Hf₃S₉SeZr₂ (Cm, monoclinic), nanosheet, 1-layer | rVV10 | CBM depth below vacuum 5.3 eV
F₄NaY, (112̄0) surface slab, film thickness ~8 Å, {110}-oriented with respect to the parent cubic axes | LDA | CBM depth below vacuum 1.6 eV
alpha-cristobalite O₂Si (001) (P4₁2₁2, tetragonal), 6.9 Å thick layer | HSE06 | CBM depth below vacuum 3.8 eV [experiment: O2Si (amorphous): electron affinity = 0.9 eV (300 K, approximate)]
CdCl2-type Cl₂Ni (R3̄m, rhombohedral), nanosheet, 1-layer | LDA | CBM depth below vacuum 5.5 eV